DFT results

Sn5SiGe6 (P3m1), +1% biaxial strain in the (11-20) plane by PET-OMat-S (machine-learned potential) → ΔE vs. the undeformed cell 1.685 meV per atom, mean biaxial stress (tension positive) 0.944 GPa
CuInP2Se6 (CIPSe) (P-31c), +0.75% (0001) biaxial strain by SevenNet-0+D3(BJ) (machine-learned potential) → ΔE vs. the undeformed cell 0.564 meV per atom, mean biaxial stress (tension positive) 0.532 GPa
zinc-blende GaN (F-43m), +2.4% biaxial strain in the (001) plane by CHGNet 0.3.0 (machine-learned potential) → ΔE vs. the undeformed cell 6.513 meV per atom, mean biaxial stress (tension positive) 3.397 GPa
SiO2 (silica) (P6222), +2% strain along the [0001] axis, no transverse cell relaxation by PBEsol → ΔE vs. the undeformed cell 3.241 meV per atom, uniaxial normal stress (compression negative) 3.855 GPa
ordered Zr0.25Ti0.75N (Pm-3m), -1% uniaxial strain parallel to [001] by MACE-MPA-0 (machine-learned potential) → ΔE vs. the undeformed cell 1.511 meV per atom, uniaxial normal stress (compression negative) -4.738 GPa
ordered Ge0.75Sn0.25 (P-4m2), +1.2% uniaxial strain parallel to [110] by PET-OMAD-S (machine-learned potential) → ΔE vs. the undeformed cell 0.627 meV per atom, uniaxial normal stress (compression negative) 0.672 GPa
Co5Fe4Ni (P4/mmm), +1.5% uniaxial strain parallel to [100] by PET-OMat-S (machine-learned potential) → ΔE vs. the undeformed cell 0.491 meV per atom, uniaxial normal stress (compression negative) 0.967 GPa
hexagonal-diamond germanium, +3% uniaxial strain parallel to [11-20] by Tersoff (force field) → ΔE vs. the undeformed cell 8.886 meV per atom, uniaxial normal stress (compression negative) 4.171 GPa
orthorhombic B3Ni4, +1.6% (010) biaxial strain by PET-OMAD-S (machine-learned potential) → ΔE vs. the undeformed cell 3.598 meV per atom, mean biaxial stress (tension positive) 4.227 GPa
RuO2 (P42/mnm), +1.2% biaxial strain in the (001) plane by GFN1-xTB (tight binding) → ΔE vs. the undeformed cell 3.489 meV per atom, mean biaxial stress (tension positive) 3.246 GPa
Cd2Zn6S6TeSe (Pm), +2% biaxial strain in the (100) plane by PET-OMAD-S (machine-learned potential) → ΔE vs. the undeformed cell 6.368 meV per atom, mean biaxial stress (tension positive) 2.265 GPa
AlGa5N6 (Cm), -2.4% (001) biaxial strain by SevenNet-l3i5 (machine-learned potential) → ΔE vs. the undeformed cell 13.82 meV per atom, mean biaxial stress (tension positive) -8.237 GPa